Crystal, Space group, Case, Method, Remark, Result
zinc-blende InAs, F-43m, "Se_As defect, charge state +1", DFT-HSE06, -, diagonal element of the isotropic on-site force-constant matrix of Se 6.2 eV/Å²
gas-phase reaction Al(CH3)2Cp → Al(CH2)Cp + CH4, -, -, transition-state theory on ωB97M-V//PBE0-D3(BJ) with Lindemann falloff, this method missed its lab check on main-group rates, log10 of the first-order rate constant in s⁻¹ at 300 °C under 100 Pa of N2 -15.7
surface reaction CH3CH(CH3)OH_ads → CH3C(CH3)OH_ads + H_ads on Rh(111) with 9.9 × 10¹⁴ cm⁻² of preadsorbed CO, -, 1.01 nm² surface supercell, RPBE//rev-vdW-DF2, "the barrier may be too low, as DFT didn't follow the whole path; the reactant is unbound in this method, so this means little", transition-state energy relative to the adsorbed reactant 1.00 eV
bare ruthenium(0001), -, "(cyclopentadienyl)tris(dimethylamido)hafnium adsorbed on a full inhibitor layer of benzenethiol (bound by PhSH → C6H5* + S* + ½ H2; 1.9 per nm²), less one molecule per cell,, 1.57 nm² surface unit cell", optB88-vdW//r²SCAN+rVV10, not checked against measurements, molecular ΔE_ads (negative for binding) -1.81 eV
amorphous Ta2O5 film surface with an areal OH density of 4.7/nm², -, "reaction O-H* + MoOCl4 → O-MoOCl3* + HCl, 1.27 nm² surface unit cell", ωB97M-V//r²SCAN+rVV10, "r2SCAN+rVV10 missed its lab check on barriers; a lower path may exist; a proton moves first, over the path's highest saddle; one patch of a glass that a learned potential made; other bonds change too; the slab has a lower form", "transition-state energy (relative to the separated reactants, after a proton's move) -1.32 eV"
hexagonal TiB2, P6/mmm, "vacancy-assisted tungsten migration, substitutional on the Ti site, paired with V_Ti", PBEsol on r²SCAN geometries, the same calculation in r2SCAN missed its lab check; may not be converged with the cell's size, Q at fixed vacancy concentration 7.40 eV
MnP-type PtSi(010) / N-terminated rock-salt TiN(111) (7 atomic planes) / MnP-type PtSi(010) junction, -, "stack listed bottom to top, 3:13:3 surface unit cells, maximum strain 2.8%, twist between close-packed rows of successive crystals 1° then 1°", LAK + Landauer transport, the same calculation in r2SCAN missed its lab check on sharp joins of pure metals; an idealized interface; a lower structure may exist, RA 7.72 fΩ m²; mean electron reflectance 76.7 %; specific Landauer conductance (per unit area) 0.09932 ×10¹⁵ S/m²
clean (11-20) surface of GaN, -, "reaction Ga(CH3)3(g) → Ga(CH3)2* + CH3* (dissociative adsorption; Ga(CH3)2 goes to the N atom and CH3 to the Ga atom) at two bonded surface atoms (bare Ga and bare N), surface cell area 1.14 nm²", r²SCAN+rVV10, -, Ga-N internuclear distance across the new bond in the optimized product structure 1.91 angstrom; C-Ga internuclear distance across the new bond in the optimized product structure 1.97 angstrom
wurtzite AlN, -, "Si_Al–O_N complex, charge state 0", DFT-r2SCAN, "such values missed their lab check, which had only other elements", "initial-state contribution to the Al 2p XPS binding-energy shift from the pristine crystal, averaged over 2 atoms 5.2 Å from the defect centre -0.24 eV"
3C-SiC, -, "Sr_C defect, charge state +4, free-carrier scattering neglected, defect concentration 1 × 10²⁰ cm⁻³", r²SCAN + T-matrix and Boltzmann transport, "this method missed its lab check on dopants that give free carriers; the defect's scattering is probably a little low; rough, as an atom is too loosely held to be harmonic", κ_L at 200 K 197 W m-1 K-1; κ_L at 400 K 134 W m-1 K-1; κ_L at 600 K 102 W m-1 K-1
Mo(CO)5 adsorbed on the Si-terminated (112) surface of tetragonal MoSi2 precovered with Si at 15.7 nm⁻², -, 1.65 nm² surface supercell, rev-vdW-DF2, the search may have missed a lower arrangement of the layer; the layer is metastable, net Bader charge of the adsorbate -0.08 e; adsorbate-induced work function change 0.03 eV; upper end of the adsorbate's harmonic vibrational spectrum 2045 1/cm
diamond (C), -, "Al_C defect, charge +1, spin 1, about C3v symmetry, nucleus: C with 4 C at 1.49 to 1.56 Å, 1.49 Å from the atom with the most spin, mean of 3 alike", DFT-HSE06, probably depends on the cell's size, isotropic ¹³C hyperfine coupling constant -4.74 MHz; anisotropic ¹³C HFC A_aniso (A∥ = A_iso + 2A_aniso) 1.31 MHz; integrated spin magnetization in the atom's Voronoi volume 0.011 electrons; integrated s spin density inside the atomic PAW sphere -0.001 electrons; p-orbital spin population in the atom's PAW sphere 0.006 electrons
α-Al2O3, -, "O_i–C_Al complex, C1-symmetric defect with net charge +1", HSE06 at r²SCAN's lattice, -, mean separation of the defect's carbon atom from 4 neighbouring oxygen atoms 1.392 angstrom; 2nd-shortest O-C bond distance at the defect site 1.391 angstrom
reaction producing Ga(OH)2(NH2)(H2O) plus Ga(OH)3(H2O) from Ga(OH)2(OGa(OH)2(H2O))(H2O) and NH3 in aqueous medium, -, "undissociated solutes at 1 mol L⁻¹ in pure water, no explicit solvent molecules", ωB97M-V/SMD//B3LYP-D4, checked against only a few measurements, reaction free energy at 25 °C -2.6 kJ mol⁻¹; electronic energy difference ΔE_el (products minus reactants) 7.1 kJ mol⁻¹
gas-phase bond cleavage in GaF2I⁻ yielding GaF2 + I⁻, -, -, ωB97M-V//ωB97X-D3(BJ), not checked against measurements, energy of dissociation at 0 K 1.85 eV
aqueous-phase H2O2 oxidation of the Si-Si bond in a SiH2(OH)-Si(GeH3)3 cluster representing SiGe, -, "stepwise oxidation mechanism, 3 additional explicit waters, etchant concentration 1 mol/L", ωB97M-V/SMD//B3LYP-D4, this method missed its lab check, ΔE_el(separated reactants → product complex) -552.6 kJ mol⁻¹